cubic Rb$_{2}$ThCl$_{6}$ (space group Fm$\bar{3}$m) | r2SCAN+rVV10 | atomic volume 31.5 Å3/atom